Simulation summary

oxygen-deficient layered hexagonal Zn₀.₆₇Mg₀.₃₃O (no buckling allowed) with Li at a cation fraction of 4.17% compensated by vacancies at 2.08% of the oxygen positions, fully relaxed, single Zn₃₀Mg₁₆Li₂O₄₇ SQS | GGA-PBEsol (remark: not checked against measurements) | energy difference from the wurtzite phase, E − E_wurtzite: 38.6 meV per formula unit